DFT results

r²SCAN on r²SCAN+rVV10 geometries gives the adsorbed product of the step MoCl3* → MoCl2* + Cl* (earlier: MoCl5 dissociates at its bond to Cl, then the fragment gives Cl to the face) on adsorbate-free Ru (0001) facet (coverage 0.99 × 10¹⁴ cm⁻²) (remark: the product may have lower forms) a post-adsorption work function φ of 4.78 eV. r²SCAN on r²SCAN+rVV10 geometries gives the adsorbed product of the step TiCl3* → TiCl2* + Cl* (earlier: TiCl4 dissociates at its bond to Cl) on adsorbate-free Ir (111) facet (coverage 0.98 × 10¹⁴ cm⁻²) (remark: the product may have lower forms) a post-adsorption work function φ of 5.34 eV. r²SCAN on r²SCAN+rVV10 geometries gives intact adsorbed GaEt3 on bare RuAl(110) surface (coverage 1.00 × 10¹⁴ cm⁻²) (remark: partly dissociated, with a bond stretched by over 18%; at best metastable, as a reacted form is lower) a post-adsorption work function φ of 3.97 eV. r²SCAN on r²SCAN+rVV10 geometries predicts that reacted hexafluorobutadiene (split into C4HF5 (with H from the slab, with no bond to the surface) and HF (with H from the slab, with no bond to the surface)) on fully oxygen-covered TiN(111), with the O adatoms extending the N sublattice and a third of them carrying H (coverage 1.08 × 10¹⁴ cm⁻²) (remark: an idealized termination; other products may be lower) has a post-adsorption work function φ of 5.53 eV. r²SCAN on r²SCAN+rVV10 geometries predicts that intact adsorbed Ru(EtCp)2 on adsorbate-free Mo (110) facet (coverage 0.89 × 10¹⁴ cm⁻²) (remark: partly dissociated, with a bond stretched by over 18%) has a post-adsorption work function φ of 3.21 eV. r²SCAN on r²SCAN+rVV10 geometries gives reacted SiMeCl3 (split into CH3Cl2Si (on Rh) and Cl (on Rh)) on adsorbate-free Rh (111) facet (coverage 1.01 × 10¹⁴ cm⁻²) (remark: other products may be lower) a post-adsorption work function φ of 4.63 eV. r²SCAN on r²SCAN+rVV10 geometries gives the adsorbed product of the step MoO2Cl* → MoO2* + Cl* (earlier: MoO2Cl2 dissociates at its bond to Cl) on adsorbate-free Cu (111) facet (coverage 1.14 × 10¹⁴ cm⁻²) (remark: the product may have lower forms) a post-adsorption work function φ of 5.79 eV. r²SCAN on r²SCAN+rVV10 geometries gives intact adsorbed acetic acid on adsorbate-free W (110) facet (coverage 0.88 × 10¹⁴ cm⁻²) (remark: at best metastable, as a reacted form is lower) a post-adsorption work function φ of 4.26 eV.